## hexagonal yttrium zirconium cobalt boride (YZrCo6B4) [P6/mmm]
LAK results
remark: doubtful: it includes the strain energy of another functional's geometry
energy of mixing from YCo3B2 and ZrCo3B2 in the P6/mmm structure: 3.555 meV/atom